At the r2SCAN+rVV10 level, a short-circuited metal-insulator-metal stack (metal: Pt(111), insulator: wurtzite AlN(0001)) (8 cation planes thick, fcc Pt strained to fit the film, single domain, with 1/3 O added for each outermost cation at its top interface, polarized away from the top interface, at the interface that the polarization points away from) (remark: not checked against measurements; an electrode reconstructed; an interface reacted) shows a density of atomic contacts across the interface between film-side N and electrode-side Pt of 24.0 per nm², a shortest N(film)–Pt(electrode) distance of 1.94 angstrom, an interatomic distance averaged over N(film)···Pt(electrode) contacts of 2.03 angstrom, a density of atomic contacts across the interface between film-side Al and electrode-side Pt of 4.0 per nm², a shortest Al(film)–Pt(electrode) distance of 2.73 angstrom and an interatomic distance averaged over Al(film)···Pt(electrode) contacts of 2.73 angstrom.